DFT results

* β-Si3N4(0001) surface with 6.0 NH2 and 6.0 NH groups per nm², O atom (bonded to C and Hf; accepting an H bond from N; one of 4 alike) of intact adsorbed Hf(OiPr)4, surface coverage 0.67 nm⁻²: HSE06 ΔSCF on r²SCAN+rVV10 geometries (remark: not checked against measurements) core-level O 1s binding-energy shift (relative to O bonded to C and Hf in gaseous Hf(OiPr)4) -1.47 eV